r²SCAN gives the (110) surface of AgInS2 (space group Pna21) (10.6 Å film) an EA of 4.91 eV.

GGA-PBEsol predicts that a cubic GaSb(110) slab (8.6 Å slab) has an EA of 4.05 eV. In the lab, it shows an electron affinity of 4.06 eV (single crystal, (110) face, photoelectric threshold minus gap).

GGA-PBEsol predicts that an In<sub>2</sub>PSb(11-20) slab (space group No. 160) (8.9 Å slab) has an EA of 4.07 eV.

r²SCAN predicts that an α-WO<sub>3</sub>(100) slab (space group No. 130) (5.3 Å slab) has an EA of 5.88 eV. In the lab, WO3 (P21/c) shows an electron affinity of 6.4 eV.

PW91 predicts that a GeSe<sub>2</sub>(010) slab (space group No. 43) (10.1 Å slab) has an EA of 4.83 eV.

GGA-PBEsol gives the (001) surface of HfO2 (space group Pbca) (5.1 Å film) an EA of 4.18 eV. Experimentally, HfO2 (phase not stated) has an electron affinity of 2.7 eV.

HSE06@PBE predicts that a RbCsCl<sub>2</sub>(110) slab (space group No. 123) (13.5 Å slab) has an EA of 0.91 eV.

r²SCAN gives a LiBGeO<sub>4</sub>(100) slab (space group No. 82) (9.0 Å slab) an EA of 3.36 eV.

PBE+D3(BJ) gives an ultrathin sheet of MoSeS (space group No. 12) (layer count 2) an EA of 4.10 eV.

HSE06 predicts that Ga substituting for W in a sheet of WSe2 (1 in 12) (remark: doubtful: the run may have ended in a false, metastable or unconverged electronic or spin state) has an EA of 4.81 eV.

LAK predicts that a ZrHfO<sub>4</sub>(010) slab (space group No. 11) (3.6 Å slab) has an EA of 2.34 eV.

RPBE gives the (110) surface of rutile TiO2 (space group P42/mnm) (12.9 Å film) an EA of 5.03 eV. Experimentally, TiO2 (rutile, P42/mnm) has an electron affinity of 3.9 eV (approximate).

GGA-PBEsol predicts that the (100) surface of Li3Cl2I (space group I4/mmm) (3.9 Å film) has an EA of 1.92 eV.

PBEsol+D3 gives an ultrathin sheet of Ga<sub>2</sub>TeSe (space group No. 160) (layer count 3) (remark: doubtful) an EA of 4.69 eV.

r²SCAN gives an AgSrSF(100) slab (space group No. 129) (8.1 Å slab) an EA of 2.68 eV.

PBEsol+D3(BJ) predicts that a rock-salt LiH(001) slab (22.1 Å slab) has an EA of 1.73 eV.

rev-vdW-DF2 predicts that an ultrathin sheet of PdPtSe<sub>2</sub>S<sub>2</sub> (space group No. 7) (1-layer-thick film) has an EA of 4.54 eV.

HSE06@PBE gives a ferroelectric NaNO<sub>2</sub>(010) slab (10.8 Å slab) an EA of 3.66 eV.

GGA-PBE gives an ultrathin sheet of LiOH (space group No. 129) (layer count 3) an EA of 0.70 eV.

r²SCAN gives an ultrathin sheet of CdI2-type HfSe<sub>2</sub> (1-layer-thick film) an EA of 4.96 eV.

PBEsol+D3 predicts that a ZnMgNF(11-20) slab (space group No. 187) (7.0 Å slab) has an EA of 3.16 eV.

GGA-PBEsol gives a monoclinic ZrO<sub>2</sub>(010) slab (space group No. 14) (5.2 Å slab) an EA of 1.60 eV. Experimentally, ZrO2 (phase not stated) has an electron affinity of 2.07 eV.

revPBE predicts that a chalcopyrite InCuS<sub>2</sub>(110) slab (7.9 Å slab) has an EA of 4.31 eV. As measured, InCuS2 (chalcopyrite, I-42d) has an electron affinity of 4.04 eV.

GGA-PBE gives a TiSiC<sub>2</sub>(10-10) slab (space group No. 186) (11.1 Å slab) an EA of 2.96 eV.

HSE06@PBE predicts that an ultrathin sheet of NbAlAs<sub>2</sub>Br<sub>2</sub> (space group No. 6) (1-layer-thick film) (remark: doubtful) has an EA of 4.47 eV.

optB88-vdW gives an ultrathin sheet of PtSe<sub>2</sub> an EA of 4.45 eV.

GGA-PBE gives an ultrathin sheet of MoWS<sub>3</sub>Se (space group No. 8) (1-layer-thick film) (remark: doubtful) an EA of 3.94 eV.

r²SCAN predicts that a SnHfO<sub>4</sub>(110) slab (space group No. 109) (4.8 Å slab) has an EA of 5.15 eV.

optB86b-vdW gives an InBP<sub>2</sub>(11-20) slab (space group No. 160) (5.4 Å slab) an EA of 4.22 eV.

GGA-PBEsol predicts that the (11-20) surface of Cd2SSe (space group P3m1) (6.3 Å film) has an EA of 4.06 eV.

GGA-PBEsol gives a NbTaMgO<sub>6</sub>(001) slab (space group No. 113) (9.2 Å slab) an EA of 5.79 eV.

r²SCAN predicts that a zinc-blende AlAs(110) slab (10.1 Å slab) has an EA of 4.45 eV. Experimentally, AlAs (F-43m) has an electron affinity of 3.5 eV (300 K).